Simulation summary

CePu2O6 (P-3m1, no. 164) by r2SCAN+U → total magnetic moment per atom 0.00 Bohr magnetons per atom